Computed values

When Ag3SbTe4 (I-42m) is calculated with AM05, the density of states N(E) averaged over approximately EF ± 0.2 eV is 0.344 states/eV per atom. We ran LAK on Ni5Ta (P-62m) and found that its density of states N(E) averaged over approximately EF ± 0.2 eV is 0.761 states/eV per atom. We ran r2SCAN on Ga5InB2Sb8 (R3m) (-3% strain along [11-20], no Poisson relaxation) and found that its frequency of the lowest Γ-point optical mode (negative values denote imaginary frequencies) is 24.17 cm⁻¹. We ran rSCAN on Cu3Ti (Fm-3m) (lattice parameters set to VCu3 values) and found that its density of states N(E) averaged over approximately EF ± 0.2 eV is 0.663 states/eV per atom and its Fermi velocity averaged over the Fermi surface is 3.569 10⁵ m/s. We ran r2SCAN on LuBO3 (Pmmn) and found that its elastic-constant Debye temperature TD is 384.8 K. When NbTiGeC (P63mc) is calculated with PBEsol, the elastic tensor component C33 is 306.4 GPa, the elastic tensor component C44 is 143.5 GPa, the Voigt-Reuss-Hill Poisson ratio ν_VRH is 0.283, the speed of sound (longitudinal, polycrystalline) is 6.732 km/s, the shear sound speed (polycrystalline) is 3.703 km/s and the elastic-constant Debye temperature TD is 516.2 K. We ran N12 on Hg2Cd3S4Te (Imm2) (+3% isotropic strain within the (100) plane) (remark: without LO-TO splitting) and found that its top zone-centre optical mode is 260 cm⁻¹. When TaNaO3 (R3c) is calculated with PBEsol, the Tr(κL)/3 at 300 K is 3.458 W/m-K, the c-axis lattice thermal conductivity at 300 K is 3.630 W/m-K and the mean phonon thermal conductivity κph at 300 K, excluding phonon-isotope scattering is 3.460 W/m-K. We ran r2SCAN on Rh4CuCoTi6 (I4/mmm) (remark: doubtful) and found that its magnetic moment per atom is 0.13 μB/atom. We ran PET-OMat-S (machine-learned potential) on InNi5 (Cmmm) and found that its frequency of the lowest Γ-point optical mode (negative values denote imaginary frequencies) is 125.0 cm⁻¹. When TiAg2BeS4 (I-42m) (uniaxial strain ε = -1% along [100]) is calculated with r2SCAN, the calculated lowest direct bandgap is 1.409 eV. When GaAgZr4 (I422) is calculated with HSE06, the density of states N(E) averaged over approximately EF ± 0.2 eV is 0.742 states/eV per atom. We ran PET-OMat-S+D3(BJ) (machine-learned potential) on Au2InAsSe4 (P1) (remark: without LO-TO splitting) and found that its top zone-centre optical mode is 233 cm⁻¹. We ran PBEsol on Y2O2ClI (P4mm) and found that its volume per atom is 20.4 Å^3/atom. We ran PBEsol on AlCo3Pt2 (P2/m) and found that its magnetic moment per atom is 0.71 μB/atom. We ran LDA on Al3CuNi2 (P2/m) and found that its density of states N(E) averaged over approximately EF ± 0.4 eV is 0.304 states/eV per atom. When SnIn4O8 (C2/m) is calculated with PBEsol (remark: without LO-TO splitting), the top zone-centre optical mode is 683 cm⁻¹. When Pb2Cs2I5Br (Amm2) is calculated with PET-OMat-S (machine-learned potential), the heat of formation is -1.20 eV/atom. We ran HSE06 on WRh3Al4 (Pmmm) and found that its calculated energy gap is 0.00 eV. We ran rVV10 on SnMgGe2O4 (I4mm) (remark: doubtful: the cell and its end members may not have kept one structure) and found that its energy relative to the composition-weighted average of MgSn3O4 and MgGe3O4 in their I4mm forms is 6.961 meV atom⁻¹. We ran GW (G0W0@PBEsol) on Mg2STe (I-42d) (under an applied pressure of 2 GPa) and found that its calculated lowest direct bandgap is 3.926 eV. When CoMoNbTi (F-43m) is calculated with SevenNet-l3i5 (machine-learned potential) (remark: without LO-TO splitting), the top zone-centre optical mode is 205 cm⁻¹. We ran r2SCAN on Hg3MgTe4 (P-43m) and found that its maximum phonon frequency at Γ (simulation cell) is 242.1 cm⁻¹. When Ga7P2As4Sb (R3m) is calculated with HSE06, the heat of formation is -0.42 eV/atom.